AuNi2Zn (I-4m2) by TM -> density of electronic states g(E) within roughly 0.2 eV on either side of the Fermi level 1.063 states/eV per atom, Fermi velocity averaged over the Fermi surface 2.383 10⁵ m/s